1. Sr₃In₉Sn₂ [Immm]: r²SCAN electrons per atom (filled shells, Sn 5p) 2.6, band centre from the Fermi level (filled shells, Sn 5p) -3.01 eV
2. Pd₂BiSb [Pbcm]: r²SCAN quadrupole coupling size (Sb) 49.8 MHz, highest NQR line (Sb) 13.8 MHz
3. In3CrO6 [P21/c]: r2SCAN+U mean Bader basin volume (In) 11.6 Å³, mean Bader basin volume (Cr) 7.6 Å³, mean Bader basin volume (O) 12.0 Å³
4. Sr3PtBi2 [Pnma]: HSE calculated least direct gap 0.22 eV, calculated band gap with spin-orbit coupling 0.13 eV, calculated least direct gap with spin-orbit coupling 0.13 eV
5. K₅CmO₅ [C2/m]: r²SCAN electron mass (at 23° from [101]) 2.3 m_e, electron mass (along b) 13 m_e, electron mass (at 6° from [10−1]) 31 m_e
6. MgCdNp₂O₈ [Cmmm]: HSE calculated least direct gap 3.30 eV
7. Fe₃(AsO₄)₂(O₂)₄ [P1]: r2SCAN+U formation energy -0.94 eV per atom
8. TaIr₄Al₅ [P4/mmm]: r²SCAN resistivity times mean free path along worst axis 26.5 ×10⁻¹⁶ Ω m²
9. Ho(C2O4)F·4H2O [C2/c]: r2SCAN+rVV10 hole mass (at 11° from c) 5.9 m_e, hole mass (at 11° from the normal to the bc plane) 24 m_e
10. Rh₅Ge₃ [Pbam]: r²SCAN width of hyperbolic range 0.00 eV, mean interband ε2 from 800 to 2500 nm 38
11. Fe₄Ni₂GeSi [P-4m2]: r²SCAN unscreened plasma energy of free electrons 5.97 eV, lowest plasmon 18.19 eV, plasmonic quality −ε1/ε2 at 633 nm 0.03, sunlight absorbed by an opaque piece 42 %, daylight through a 10 nm film 27 %, width of hyperbolic range 0.00 eV
12. Ti12Al3Sn [Pmmm]: r²SCAN formation energy -0.25 eV per atom